PET-OMAD-S (machine-learned potential) gives Zn substituting for Ga (site 2 of 2) in Ga2AlP3 in P3m1 (1 in 8) a substitutional energy of 0.85 eV.

DFT-PBEsol gives Te substituting for S in RbYOS in Pmm2 (1 in 8) a substitutional energy of 1.26 eV.